Relaxed structures from a DFT study of Mg on B's site next to a vacancy of N in BN (P63/mmc); at the measured lattice

They can include metastable forms, forms that only their symmetry keeps from distorting, and reference structures, such as a clean host or a free molecule. Many lattices were held, and may come from another functional. Learned potentials proposed many of the starting structures, and made any amorphous part.

A supercell with the defect (83 B, 1 Mg and 83 N atoms, charge +1, net moment 1 μB), relaxed in HSE06:
167
Lattice="-8.764 6.5056 -6.661 -8.764 6.5056 6.661 8.764 6.5056 -6.661" pbc="T T T"
B -1.15 12.352 -11.649
N -1.23 13.761 -11.637
N -6.262 16.623 -8.359
B -6.262 9.399 -8.329
B -3.759 9.394 -8.328
B -1.254 9.393 -8.334
B 1.247 9.393 -8.334
B 3.752 9.394 -8.328
N -5.011 10.118 -8.324
N -2.507 10.116 -8.333
N -0.004 10.116 -8.329
N 2.5 10.116 -8.334
B -5.009 11.563 -8.326
B -2.506 11.561 -8.327
B -0.004 11.559 -8.327
N -6.262 12.286 -8.333
N -3.758 12.285 -8.327
N -1.255 12.284 -8.33
B -6.257 13.728 -8.344
B -3.756 13.729 -8.326
B -1.254 13.73 -8.321
N -5.01 14.454 -8.336
N -2.506 14.453 -8.323
B -5.002 15.896 -8.343
Mg -8.76 16.938 -6.085
N -10.064 15.83 -5.094
N -7.459 15.831 -5.09
N -6.369 5.07 -4.971
N -3.795 5.065 -4.979
N -1.261 5.063 -4.995
N 1.266 5.063 -4.995
N 3.8 5.065 -4.979
N 6.374 5.07 -4.97
B -7.608 5.847 -4.988
B -5.058 5.785 -4.976
B -2.522 5.781 -4.992
B 0.003 5.781 -4.999
B 2.528 5.781 -4.992
B 5.064 5.785 -4.976
N -5.025 7.225 -4.985
N -2.511 7.225 -4.998
N 0.003 7.226 -5.002
N 2.516 7.225 -4.998
N 5.031 7.225 -4.985
N -7.529 7.255 -4.975
B -3.76 7.946 -4.994
B -1.252 7.946 -5.003
B 1.258 7.946 -5.003
B 3.765 7.946 -4.994
B -8.761 8.003 -4.978
B -6.257 7.964 -4.977
B 6.263 7.964 -4.977
N -8.761 9.42 -4.98
N -6.256 9.4 -4.983
N -3.754 9.39 -4.996
N -1.25 9.394 -4.999
N 1.255 9.394 -4.999
N 3.759 9.39 -4.996
B -10.021 10.128 -4.979
B -7.502 10.128 -4.979
B -4.999 10.118 -4.989
B -2.502 10.117 -5.001
B 0.003 10.118 -5.007
B 2.507 10.117 -5.001
N -10.019 11.56 -4.975
N -7.503 11.56 -4.974
N -4.998 11.559 -4.986
N -2.5 11.564 -4.998
N 0.003 11.566 -4.995
B -8.761 12.27 -4.961
B -6.249 12.274 -4.975
B -3.751 12.289 -4.99
B -1.25 12.291 -5.001
N -6.248 13.713 -4.967
N -3.754 13.737 -4.979
N -1.251 13.738 -4.996
B -10.014 14.418 -4.98
B -7.508 14.418 -4.978
B -5.008 14.455 -4.961
B -2.504 14.462 -4.987
N -8.761 13.702 -4.949
N -5.017 15.909 -4.937
B -6.284 16.614 -4.947
B -2.509 2.893 -1.668
B -0.003 2.896 -1.673
N -3.76 3.612 -1.663
N -1.256 3.614 -1.666
N 1.249 3.614 -1.666
B -6.265 5.055 -1.666
B -3.762 5.057 -1.666
B -1.257 5.059 -1.671
B 1.25 5.059 -1.671
N -7.516 5.778 -1.669
N -5.013 5.779 -1.666
N -2.509 5.781 -1.672
N -0.004 5.783 -1.676
B -7.517 7.224 -1.66
B -5.016 7.224 -1.665
B -2.514 7.222 -1.683
B -0.004 7.222 -1.692
N -8.768 7.947 -1.662
N -6.265 7.947 -1.662
N -3.761 7.948 -1.674
N -1.257 7.949 -1.698
N 1.25 7.949 -1.699
B -11.268 9.393 -1.66
B -8.768 9.393 -1.656
B -6.267 9.392 -1.66
B -3.769 9.39 -1.681
B -1.278 9.381 -1.693
B 1.271 9.381 -1.694
N -12.522 10.116 -1.668
N -10.019 10.115 -1.657
N -7.516 10.115 -1.657
N -5.013 10.116 -1.668
N -2.509 10.118 -1.697
B -15.018 11.565 -1.706
B -12.52 11.562 -1.67
B -10.019 11.561 -1.658
B -7.517 11.561 -1.658
B -5.015 11.562 -1.669
B -2.517 11.565 -1.706
B -0.004 11.592 -1.75
N -13.776 12.285 -1.68
N -11.272 12.284 -1.662
N -8.768 12.284 -1.66
N -6.263 12.284 -1.662
N -3.759 12.285 -1.679
N -1.256 12.289 -1.717
B -13.774 13.734 -1.675
B -11.27 13.731 -1.666
B -8.768 13.73 -1.668
B -6.265 13.731 -1.666
B -3.761 13.734 -1.675
B -1.257 13.745 -1.698
N -15.028 14.457 -1.675
N -12.524 14.453 -1.666
N -10.02 14.453 -1.67
N -7.515 14.453 -1.67
N -5.011 14.453 -1.666
N -2.507 14.457 -1.675
N -0.003 10.125 -1.589
N -2.503 2.894 1.678
B -3.759 3.612 1.672
N -6.259 5.059 1.663
N -3.761 5.053 1.675
B -7.509 5.786 1.66
B -5.008 5.783 1.671
B -2.51 5.769 1.685
N -7.508 7.232 1.665
N -5.004 7.231 1.682
N -2.511 7.207 1.693
B -3.75 7.95 1.699
B -8.761 7.956 1.663
B -6.255 7.956 1.674
N -11.274 9.404 1.677
N -8.761 9.402 1.665
N -6.248 9.404 1.677
N -3.742 9.403 1.724
B -12.53 10.124 1.695
B -10.018 10.123 1.668
B -7.505 10.123 1.668
B -4.993 10.124 1.694
B -2.475 10.109 1.713
N -7.515 5.783 4.945
B -7.514 7.24 4.963
N -8.768 7.952 4.976
